Computed values

At the rev-vdW-DF2 level, the fragmentation of surface-bound SiI2OH into surface-bound SiI2 and OH on the silicon-terminated (10-11) face of MoSi2 in its hexagonal form (remark: not checked against measurements; the surface itself rearranges) shows a reaction energy for separately adsorbed reactants and products of -0.31 eV.
According to B3LYP-D4/C-PCM, the third intermediate along the aqueous HF etching pathway of SiCN, modeled as Si-N bond cleavage in the SiF3-NHCH3 cluster (3 further explicit waters, etchant at 1 mol/L, associative path; at this point: adduct) has a Si–N distance to the leaving group of 1.944 Å, a new Si–O bond length of 1.882 Å and an entering group–reaction centre–leaving group bond angle of 87 °.
According to r2SCAN molecular dynamics, the recoil ejection of H from the surface of hydroxylated monoclinic HfO2(-111), with 2.3 terminal OH, 2.3 bridging OH and 2.3 H2O per nm² (kick along the outward normal to the H atom, which has 1 H-O bond to the surface and is outermost, 1.31 nm² cell at 0 K) (remark: not checked against measurements; from the kinematics of one elastic head-on hit from behind, so not a sputtering threshold) has a min. He ion impact energy for threshold recoil of 9.03 eV, a min. Ne ion impact energy for threshold recoil of 32.0 eV, a min. Ar ion impact energy for threshold recoil of 60.5 eV, a min. Kr ion impact energy for threshold recoil of 124 eV, a min. Xe ion impact energy for threshold recoil of 192 eV and a minimum electron kinetic energy needed to reach the recoil threshold of 2.66 keV.
According to HSE06 + transition-state theory with a kT/h prefactor, a near-interface Ge dangling bond with two Si and one Ge back-bonds at SiO2 on strain-relaxed Si0.75Ge0.25(001) (1.4 Å into the Si0.75Ge0.25 from interface 1, total charge +1, reaction: Ge-H + H in a bond of the channel → bare Ge + H2) (remark: one path at one site in one model; the reactants have a lower arrangement; this method missed its lab check) has a base-10 logarithm of the zero-point-corrected forward rate in s⁻¹ at 125 °C of 4.4 and a base-10 logarithm of the zero-point-corrected forward rate in s⁻¹ at 400 °C of 8.1.
At the PBEsol ΔSCF on r2SCAN+rVV10 geometries level, a Cl atom (bonded to 3 Mo of the surface; one of 4 alike) of reacted WCl6 (split into Cl2W (on Mo) and 4 × Cl (on Mo)) on bare Mo(110) surface (coverage 0.89 per nm²) (remark: not checked against measurements; other products may be lower) shows a Cl 2p3/2 binding energy shift relative to Cl bonded to W in gas-phase WCl6 (work function of the adsorbate-free surface added) of -1.52 eV.
At the HSE06 ΔSCF on r2SCAN geometries level, the Cl-Sr pair (Cl_O–Sr_Zr) in m-ZrO2 (charge -1, on the O site with 3 Zr at 2.05 to 2.16 Å, atom: Sr with 6 O at 2.29 to 2.51 Å and 1 Cl at 2.75 Å, part of the defect) (remark: such values missed their lab check, which had only other elements) shows a Sr 3d core-level binding energy shift relative to substitutional Sr on the Zr site in charge state -2 of 0.53 eV.
According to DFT-r2SCAN, diffusion of interstitial Pd in cubic Y2O3 (Ia-3) (path: the lowest for long-range travel, charge +2) (remark: a change of spin could lower the barrier; the supercell may bias an open shell's anisotropy; not checked against measurements) has a minimum eigenvalue of ΔPij = Pij(saddle) − ⟨Pij(ground state)⟩, averaged over orientations, P being the elastic dipole tensor (positive for expansion) of -4.3 eV, a ΔP2 (ΔP1 ≤ ΔP2 ≤ ΔP3), principal values of the saddle-point elastic dipole minus the orientation-averaged ground-state dipole, positive = expansive of 6.1 eV and a ΔP_max, largest principal elastic dipole of the transition state after subtracting the orientation-averaged ground-state dipole (positive for dilatation of the crystal) of 8.8 eV.
According to DFT-HSE06, a substitutional N impurity at the O site (N_O) in argutite (GeO2) (net spin 1 μB at charge +2 and 0 μB at charge +1, in a metastable form at charge +2) (remark: one charge is never the lowest (negative U); from an extrapolated curve; such barriers missed their lab check, and real ones can be far lower) has an activation barrier for capture of an electron at charge +2, Marcus model of 0.23 eV and a Marcus hole-capture barrier, q = +1 of 0.23 eV.
According to LAK on r2SCAN geometries, an O atom (bonded to 4 In; to 3 In and 1 Ga without the defect; 2.98 Å from the defect) at an O vacancy with one H 6.0 Å away (charge -1; as H on metal; the missing O was bonded to 1 In and 2 Ga; the metals nearest to the vacant site are In at 2.0 Å, Zn at 2.3 Å, Ga at 2.5 Å, Ga at 3.0 Å and In at 3.1 Å) in amorphous In-Ga-Zn oxide (In:Ga:Zn = 2:3:1) (remark: such values missed their lab check; a learned potential made the glass; it may ionize in a larger cell; metals trap two of the electrons, and in HSE06 such forms are almost never as stable as charge +1) has a ¹⁷O C_Q of 3.39 MHz.
At the HSE06 on r2SCAN geometries level, an O atom (of a hydroxyl; neighbours Zn at 2.03 Å (which has 4 O), Zn at 2.12 Å (5 O), In at 2.37 Å (5 O); H at 0.968 Å; 0.97 Å from the defect) at interstitial H (charge -1; as a hydroxyl; nearest metals Zn at 2.5 Å, Zn at 2.6 Å, In at 2.8 Å, Ga at 2.9 Å and Zn at 3.1 Å) in amorphous InGaZnO4 with a low mass density of 5.24 g cm⁻³ (remark: such values missed their lab check; a learned potential made the glass; the structure isn't a minimum in HSE06; metals trap two of the electrons, and in HSE06 such forms are almost never as stable as charge +1) shows a ¹⁷O C_Q of -6.34 MHz and an EFG asymmetry parameter η of 0.68.
At the r2SCAN+rVV10 level, the reaction Ta-N + HBr → Ta-Br + H-N of one molecule with one Ta-N bond in amorphous phase of Ta3N5 (at one 1.94 Å bond picked for a low product, with the attacked Ta bonded to 5 N, and the leaving N to 3 Ta at angles of 100° and 102° to the bond) (remark: a learned potential made the glass; other bonds change too; the molecule falls apart with no barrier; the attacked bond doesn't fully break) shows a ZPE correction to ΔE_rxn (relative to the separated gas molecule and glass) of 0.16 eV.
According to a mean-field microkinetic model on rev-vdW-DF2 (worse than guessing on published processes), thermal Ir ALD on Ir(111) with CpIr(C2H4)2 as the precursor, O3 as the first co-reactant and H2 as the second (doses: 10 Pa for 2 s then 100 Pa for 10 s then 100 Pa for 10 s, with 5 s purges) (remark: this model missed its lab check; the model has no sink for the precursor's carbon, so any that stays limits growth; the precursor may go on decomposing, so the real window may end far lower; the film may be impure) has an ALD window lower temperature limit, 50–400 °C scan of 200 °C.
According to LC-ωPBE-D3(BJ)/SMD//B3LYP-D4, the aqueous silicon oxynitride etch step in which water breaks the Si-O bond of the model cluster Si(NH2)(OH)2-OSiH3 with the help of H3PO4 (3 further explicit waters, etchant at 1 mol/L, an alternative to the lowest path found, associative path) (remark: this method missed its lab check) has a ΔG‡(25 °C, largest rise from reactants or any earlier minimum) of 63.8 kJ/mol.
According to DFT-r2SCAN, Zn at the Σ3 (112)[1-10] symmetric tilt grain boundary in fcc Rh (most stable site, one solute atom per 0.71 nm²) has a solute-to-nearest-Rh distance for the Zn solute of 2.58 Å, a Q_Bader(Zn solute) of 0.47 e and a Voronoi cell volume of the Zn solute of 13.8 Å³.
According to r2SCAN ΔSCF on HSE06 geometries, an O atom (bonded to 2 Si at 1.62 to 1.69 Å with an angle of 140°; 3.4 Å from the defect's centre; 1.0 Å into the amorphous SiO2 from the Si/SiO2 interface at the channel's upper face) at a Si dangling bond (backed by three Si) (charge -1; 0.2 Å into the Si from the Si/SiO2 interface at the channel's upper face) in a stack of ZrO2/SiO2 on Si(001) (remark: atoms' shifts narrowly missed their lab check; one small model of the interface) has an O 1s CLS vs. the same atom with the defect absent of -0.52 eV.
At the r2SCAN on r2SCAN+rVV10 geometries level, the adsorbed product of the step O-SnCl3* + H2O → O-SnCl2(OH)* + HCl (earlier: SnCl4 binds at O-H and loses Cl as HCl) on hydroxylated (0001) surface of wurtzite ZnO with 5.6 bridging OH groups per nm² (coverage 0.92 per nm²) (remark: the slab has an unscreened polarization field; the product may have lower forms) shows an adsorbate-induced vacuum level shift relative to the adsorbate-free surface of 2.14 eV.
According to rev-vdW-DF2, the band of the Si-O stretch of OH bonded to Hf and Si (mixed with the torsion of OH bonded to Si; 2 modes per cell) at the reacting site before the step Hf-O-H* + ZnEt2 → Hf-O-ZnEt* + C2H6 (earlier: HfCl4 binds at O-H and loses Cl as HCl, then H2O replaces the grafted group's Cl with OH, releasing HCl (three times)) on low-cristobalite SiO2(101) (single-silanol coverage: 4.9 nm⁻²) (1.6 nm² cell) (remark: not checked against measurements) has an IIR per cell (E ⊥ surface) of 27 km/mol.
According to HISS, one N atom replacing one O atom in amorphous Ga-Zn oxide (Ga:Zn atomic ratio 5:1) (at an O site originally bonded to Ga at 1.84 Å, Ga at 1.86 Å, Ga at 2.01 Å, Fermi level at the conduction band minimum, against ½N2 and ½O2) (remark: a learned potential made the glass; not checked against measurements, and a related check on crystals missed; one site in one model; may include the glass's own relaxation) has a charged-state formation energy (q = -1) of 3.06 eV.
According to transition-state theory with Eckart tunneling on ωB97M-V//ωB97X-D3(BJ), the gas-phase protolysis In(CH3)2(OH) + H2O → In(CH3)(OH)2 + CH4 (remark: this method missed its lab check on rates) has a common logarithm of the high-pressure limiting rate coefficient in cm³ molecule⁻¹ s⁻¹ at 100 °C of -21.7, a common logarithm of the high-pressure limiting rate coefficient in cm³ molecule⁻¹ s⁻¹ at 200 °C of -20.1, a common logarithm of the high-pressure limiting rate coefficient in cm³ molecule⁻¹ s⁻¹ at 300 °C of -18.9 and a common logarithm of the high-pressure limiting rate coefficient in cm³ molecule⁻¹ s⁻¹ at 400 °C of -18.1.
According to HISS, a substitutional Ti impurity at the La site (Ti_La) in hexagonal La2O3 (P-3m1) (net spin 0 μB at charge +1 and 1 μB at charge 0) (remark: this method missed its lab check) has a (0/+) level relative to the valence band maximum of 4.25 eV and a (0/+) level's depth below the conduction band minimum of 1.64 eV.
At the r2SCAN on HSE06 geometries level, a substitutional Au impurity at the Hf site (Au_Hf) in ordered Hf0.5Zr0.5O2 (Pc) (polar orthorhombic phase, Hf and Zr in alternate (001) planes, charge -2, spin 1/2, about C1 symmetry, nucleus: O with 1 Hf at 2.14 Å, 2 Zr at 2.15 to 2.23 Å and 1 Au at 2.24 Å, 2.24 Å from the atom with the most spin) shows a ¹⁷O NQCC of -2.02 MHz and a N↑ − N↓ in the atom's Voronoi cell of 0.093 electrons.
At the LAK on r2SCAN geometries level, an O atom (bonded to 1 Ga and 2 Zn; 3.13 Å from the defect) at interstitial H (charge -1; as H on metal; nearest metals Zn at 1.7 Å, Zn at 1.7 Å, Ga at 2.6 Å, Ga at 3.0 Å and Zn at 3.4 Å) in amorphous GaZnO_x (Ga/Zn = 1/1) (remark: such values missed their lab check; a learned potential made the glass; the structure isn't a minimum in HSE06; usually not the lowest form at this charge) shows a ¹⁷O C_Q of 4.11 MHz.
According to transition-state theory on HSE06-D3(BJ)//r2SCAN+rVV10 with a ωB97M-V cluster correction, the etch step (*Si)SiF3 + Br(g) → *Si• + SiBrF3(g) (Br• breaking the last Si-Si back bond; once the site has reacted with 2 F2) on Si(110) with a full layer of F, one on each top Si atom (1.25 nm² cell) (remark: r2SCAN+rVV10 missed its lab check on barriers; a lower path may exist; semilocal DFT tends to lower or remove radicals' barriers) has a common logarithm of the elementary-step rate constant in s⁻¹ at 25 °C, referenced to the adsorbed state of 0.0 and a common logarithm of the elementary-step rate constant in s⁻¹ at 250 °C, referenced to the adsorbed state of 5.3.
According to DD-r2SCAN + one-dimensional multiphonon theory with HSE06 coupling, the Al-Li pair (Al_Ga–Li_Ga) in wurtzite GaN (net spin 1 μB at charge -1 and 0 μB at charge -2) (remark: such values missed their lab check badly, and real capture can be far faster) has an electron capture cross section by direct multiphonon emission at 300 K for the defect in charge state -1 of 2.6e-24 cm².
At the G0W0@ωB97X-D3(BJ)//ωB97X-D3(BJ) level, gaseous Ir(CO)2 (name: dicarbonyliridium) (remark: not checked against measurements) shows a vertical ionization energy from occupied level 7 (counted from the HOMO, degenerate levels as one) of 14.8 eV, a vertical ionization energy from occupied level 8 (counted from the HOMO, degenerate levels as one) of 16.5 eV, a vertical ionization energy from occupied level 9 (counted from the HOMO, degenerate levels as one) of 17.4 eV, a vertical ionization energy from occupied level 10 (counted from the HOMO, degenerate levels as one) of 19.4 eV, a vertical ionization energy from occupied level 11 (counted from the HOMO, degenerate levels as one) of 19.8 eV and a vertical ionization energy from occupied level 12 (counted from the HOMO, degenerate levels as one) of 35.6 eV.
At the DFT-r2SCAN level, Nb at the coincidence-site interface formed by joining Mo(110) to Ti(0001) (one solute atom per 1.05 nm², matched at 15:14 surface cells, rotated by 0.4°, Ti strained by 1.4% and -0.6%) (remark: not checked against measurements; an idealized interface, with no sites tried inside the Ti; the partner has distorted; may depend strongly on the coverage; the host has moments that may be an artifact) shows a fracture-surface segregation energy of a solute in Mo, from a bulk substitutional site to the Mo fracture surface, negative if bound of -0.19 eV.
According to r2SCAN+rVV10, the reaction Te (adatom) + As (top layer) → Te (top layer) + As (adatom) (an adatom's exchange into the top layer) on clean AlAs (110) (1.36 nm² cell) (remark: not checked against measurements) has an activation barrier of 0.82 eV and an activation energy of the reverse reaction of 0.60 eV.
According to harmonic transition-state theory on optB88-vdW//rev-vdW-DF2, the reaction AlH3(N(CH3)3)* → AlH2(N(CH3)3)* + H* on Al/Ni-terminated NiAl(110) precovered with 3.0 (EtCp) per nm² (1.64 nm² cell) (remark: the same calculation in rev-vdW-DF2 missed its lab check on clean surfaces' barriers; may be too fast, as any rise to the separated fragments isn't counted) has a lg(k_fwd/s⁻¹) at 200 °C of 12.2, a lg(k_fwd/s⁻¹) at 300 °C of 12.4 and a lg(k_fwd/s⁻¹) at 400 °C of 12.5.
According to vdW-DF2, iPrOH adsorbed on bare Pt(111) (coverage 0.94 per nm², intact) (remark: the same calculation in r2SCAN+rVV10 missed its lab check) has a ΔE_ads (negative means binding) of -0.56 eV.
According to DFT-r2SCAN, the substitutional Co-F pair (both on Cu sites) in cubic Cu (Fm-3m) (108-site supercell, 2.09 Å apart, on lattice sites 2.53 Å apart, sharing 4 host neighbours) (remark: a lower filling of the d orbitals may be missing) has an atomic magnetic moment of cobalt of 1.87 μ_B and an atomic magnetic moment of fluorine of 0.01 μ_B.
At the DFT-r2SCAN level, a Zn atom (bonded to 4 O; 3.25 Å from the defect) at an O vacancy with one H 2.6 Å away (charge +1; as H on metal; the missing O was bonded to 1 In and 3 Zn; the metals nearest to the vacant site are Zn at 2.4 Å, Zn at 2.6 Å, Zn at 2.7 Å, In at 2.9 Å and Zn at 3.1 Å) in amorphous In-Zn oxide (In:Zn = 1:5) (remark: such values missed their lab check; a learned potential made the glass; includes a lasting rearrangement of the glass) shows a ⁶⁷Zn NMR quadrupolar coupling parameter C_Q of 26.1 MHz and an EFG asymmetry parameter η of 0.51.
According to DFT-HSE06, t-phase (P42/nmc) Hf0.5Zr0.5O2 with La and Gd dopants on 6.25% and 6.25% of the cation sites and compensating vacancies on 3.12% of the O sublattice (stress-free, one quasi-random Hf14Zr14La2Gd2O62 cell) (remark: the same calculation in r2SCAN+rVV10 missed its lab check; the tetragonal cell is distorted, and is tetragonal only on average) has a direction-averaged clamped-strain static permittivity of 37.4, a smallest principal component of the clamped static dielectric tensor of 23.8, an intermediate principal static dielectric constant at constant strain of 41.7 and an ε_max^S (static, largest principal value) of 46.8.